Simulation summary

Q: What does r²SCAN+rVV10 give for a single Cu adatom at an In-substituted B-type step of Cu(111), with every second edge atom replaced by In (remark: the adatom is metastable, as it's lower once it enters or rearranges the surface; the added element's arrangement is assumed)?
A: The first-neighbour Cu distance at the step foot is 2.37 Å, the q_Bader at the step foot is -0.01 e and the magnitude of the Hirshfeld spin moment at the step's foot is 0.00 Bohr magnetons.